Computed values

clean (110) surface of tungsten, reaction HfCl4 → HfCl3* + Cl* at a full inhibitor layer of bis(dimethylamino)dimethylsilane (bound by SiMe2(NMe2)2 → SiC4H12N* + C2H6N*; 1.3 per nm²), 1.48 nm² supercell
functional: r²SCAN+rVV10
remark: not checked against measurements; the inhibitors move aside, over an unknown barrier
adsorbed-product state energy with respect to the isolated reactants: -1.31 eV

twin boundary on (321) in C11b WSi2
functional: LAK + Landauer transport
remark: the same calculation in r2SCAN missed its lab check on pure metals' clean boundaries; sensitive to the cell, as the crystal has few channels
area-normalized resistance: 29.5 fΩ m²
mean electron reflectance: 79.5 %
G/A (Landauer): 0.02694 ×10¹⁵ S/m²

a-InGaZnO (In:Ga:Zn = 3:1:1), H on metal at an O vacancy holding one H (charge +1)
functional: LAK on r²SCAN geometries
remark: such values missed their lab check, which had only other elements; a learned potential made the glass; some sites include a lasting rearrangement of the glass
size of the quadrupole coupling C_Q of ²H (mean over the 3 sites where it's bonded to 1 In and 1 Zn): 0.046 MHz

gas-phase reaction SnH3(OEt) → SnH2 + EtOH
functional: CCSD(T)//PBE0-D3(BJ)
remark: not checked against measurements
HTS − H_reactants at 298 K, single step: 191.3 kJ mol⁻¹

a-SiO2 with a surface OH coverage of 4.1 per nm², reaction O-[C4H12NSi]* + Ru(acac)3 → O-Ru(acac)2* + [C4H12NSi]acac (Ru(acac)3 = tris(acetylacetonato)ruthenium) at a full inhibitor layer of bis(dimethylamino)dimethylsilane (bound by SiMe2(NMe2)2 + H* → SiC4H12N* + C2H7N; 2.1 per nm²), less one molecule per cell,, 1.45 nm² supercell, gas pressure 10 Pa
functional: transition-state theory on rev-vdW-DF2//r²SCAN+rVV10
remark: not checked against measurements; one patch of a glass that a learned potential made; the reference layer relaxed to a lower form; the slab has a lower form; with estimated vibrations
log k (base 10, k in s⁻¹) for the surface reaction from the adsorbed state at 250 °C: -23.7

gas-phase reaction SiF3(SMe) → SiF3 + SMe
functional: ωB97M(2)//PBE0-D3(BJ)
remark: not checked against measurements
ΔH_diss(298 K) of the bond: 389.4 kJ mol⁻¹

amorphous In-Ga-Zn oxide (In:Ga:Zn = 2:1:1), In atom (bonded to 6 O at 2.14 to 2.34 Å), defect-free, quenched sample 6
functional: r2SCAN
remark: such values missed their lab check, which had only other elements; a learned potential made the glass
¹¹⁵In quadrupole coupling C_Q (eQV_zz/h): 173 MHz
EFG asymmetry parameter η: 0.41

initially bare monoclinic HfO2(-111), after replacing 5.3 O per nm² by 2 F each, reaction O(surface) + 2 HF(g) → 2 F(surface) + H2O(g), 1.31 nm² cell
functional: RPBE//r²SCAN+rVV10
remark: not checked against measurements
mean differential reaction energy over the range from zero to this coverage: -1.42 eV
mean differential reaction energy over the coverage step from 3.1 per nm² to this coverage: -1.06 eV